Calculated properties

According to r2SCAN+D3(BJ)-ATM, the (010) surface of MgHg2SSe2 (space group Cmc21, orthorhombic) (10.9 Å thick film) has an electron affinity (EA) of 4.54 eV.
According to r2SCAN, the (100) surface of Ca4FeO5 (space group I4/m) (3.7 Å film) has an electron affinity (EA) of 1.68 eV.
At the vdW-DF-C09 level, the (110) surface of ordered Cs0.2Rb0.8Br (space group I4/mmm, tetragonal) (10.4 Å thick film) shows an electron affinity (EA) of 1.11 eV.
According to r2SCAN, the (100) surface of Ba2CaS3 (space group Immm, orthorhombic) (4.3 Å thick film) has an electron affinity (EA) of 1.44 eV.
At the SOGGA level, the (010) surface of MgLu2TiO6 (space group P21/c, monoclinic) (5.5 Å thick film) shows an electron affinity (EA) of 2.44 eV.
At the PBEsol level, a (010) film of Fe2P2O7 (about 12 Å thick) shows an electron affinity (EA) of 4.57 eV.
At the HISS level, a two-dimensional crystal of YGaI4 (space group C2/m, monoclinic) (3-layer stack) shows an electron affinity (EA) of 3.66 eV.
At the r2SCAN level, the (001) surface of Zr5Te4 (space group I4/m, tetragonal) (3.8 Å thick film) shows an electron affinity (EA) of 3.58 eV.
At the SCAN+rVV10 level, sulfur incorporated on the bromine sublattice in a sheet of LaBrI2 (1 in every 8 substituted) shows an electron affinity (EA) of 5.73 eV.
At the r2SCAN+D3(BJ) level, a sheet of RaGa2Br6 (space group R3) (1 layer) shows an electron affinity (EA) of 3.14 eV.
At the r2SCAN+D4 level, the (001) surface of BaCu2S2 (space group Pnma, orthorhombic) (20.4 Å thick film) shows an electron affinity (EA) of 1.66 eV.
At the r2SCAN+D3(BJ)-ATM level, a sheet of Mo2S3Se (space group Pmc21) (3 layers) (remark: doubtful) shows an electron affinity (EA) of 5.25 eV.
According to LDA, the (110) surface of Na3BiO4 (space group P2/c, monoclinic) (8.5 Å thick film) (remark: doubtful: the cell's symmetry or starting geometry may have kept it from a lower structure) has an electron affinity (EA) of 4.58 eV.
At the PBEsol level, the (11-20) surface of BaOsF6 (space group R-3, rhombohedral) (3.7 Å thick film) shows an electron affinity (EA) of 4.79 eV.
According to r2SCAN, a sheet of CuV2F12 has an electron affinity (EA) of 7.05 eV.
According to HSE06, the (11-20) surface of ordered Mg0.25Zn0.75Se0.75Te0.25 (space group R3m, rhombohedral) (4.1 Å thick film) has an electron affinity (EA) of 2.94 eV.
According to TASK, a two-dimensional crystal of Bi2S2Se (space group R-3m, rhombohedral) (2-layer stack) has an electron affinity (EA) of 4.67 eV.
At the r2SCAN+D3(BJ)-ATM level, the (11-20) surface of SrZn2F6 (space group P-31m) (8.0 Å film) shows an electron affinity (EA) of 2.95 eV.
According to r2SCAN, the (11-20) surface of Cd2ZnS2Te (space group P3m1, trigonal) (8.3 Å thick film) has an electron affinity (EA) of 3.92 eV.
According to SG4, a two-dimensional crystal of RuSe2 (space group C2/m, monoclinic) (2-layer stack) has an electron affinity (EA) of 4.33 eV.
According to r2SCAN, the (11-20) surface of RaCd2As2 (space group P-3m1, trigonal) (4.5 Å thick film) has an electron affinity (EA) of 2.80 eV.
At the r2SCAN level, the (100) surface of YNbIr2Sb2 (space group Pmn21, orthorhombic) (8.9 Å thick film) shows an electron affinity (EA) of 3.96 eV.
At the HSE06 level, a two-dimensional crystal of TlCdFBr2 (space group P21/m, monoclinic) (2-layer stack) shows an electron affinity (EA) of 2.95 eV.
According to PBEsol, the (010) surface of CsPbAs (space group R3m, rhombohedral) (19.6 Å thick film) has an electron affinity (EA) of 2.52 eV.
According to r2SCAN+rVV10, the (100) surface of RbKMgH4 (space group I4mm, tetragonal) (8.1 Å thick film) has an electron affinity (EA) of 0.49 eV.
At the vdW-DF-cx level, a (010) film of Sr2Zn3O5 (about 8 Å thick (on the ordered crystal's own axes)) shows an electron affinity (EA) of 2.57 eV.
According to PBEsol, the (110) surface of InAlBP3 (space group Pmn21) (10.5 Å film) has an electron affinity (EA) of 4.41 eV.
At the HSE06 level, the (100) surface of Cs3VO2S2 (space group Imm2, orthorhombic) (6.5 Å thick film) shows an electron affinity (EA) of 0.90 eV.
According to PBEsol, the (10-11) surface of Sc6ReO12 (space group R-3, rhombohedral) (11.7 Å thick film) has an electron affinity (EA) of 4.58 eV.
According to HISS, the (10-11) surface of Li2CaAg2As2 (space group R-3m, rhombohedral) (7.5 Å thick film) has an electron affinity (EA) of 2.81 eV.
At the r2SCAN+SOC level, the (100) surface of FrNaH2 (space group P4/nmm) (18.0 Å film) shows an electron affinity (EA) of 0.77 eV.
According to r2SCAN, the (110) surface of RbPS3 (space group Immm) (5.4 Å film) has an electron affinity (EA) of 3.07 eV.